Calculated properties

Formula & Case & Method & Remark & Result \\
\hline
α-cristobalite SiO2(101) with 4.9 single silanols per nm² & reaction O-SiMe2(NMe2)* + iPrOH → O-SiMe2(OiPr)* + HNMe2 (co-reactant's ligand exchange; following O-H* + SiMe2(NMe2)2 → O-SiMe2(NMe2)* + HNMe2; the grafted Si is bonded to one O of the surface), 1.63 nm² cell & ωB97M-V//r2SCAN+rVV10 & not checked against measurements & ΔE$_{ads}$ before reaction (negative if bound) -0.91 eV; reaction energy from separated reactants to separated products -0.45 eV; energy of the separated products relative to the separated reactants, at the best site found -0.51 eV; pre-desorption reaction energy, from separated reactants to adsorbed products -0.86 eV; E$_{des}$ (product) 0.41 eV \\
hydrogen-terminated silicon (111) with one Si-H bond per top-layer atom & etch step (*Si)SiH(OH)2 + HCl(g) → *SiH + SiHCl(OH)2(g) (HCl breaking the last Si-Si back bond), supercell cross-section 1.15 nm² & RPBE//r2SCAN+rVV10 & not checked against measurements & energy of adsorption before reaction (negative = favourable) -0.05 eV; reaction energy from separated reactants to separated products -1.08 eV; energy change on forming the adsorbed products from the separated reactants -1.00 eV; energy required to desorb the volatile reaction product -0.08 eV \\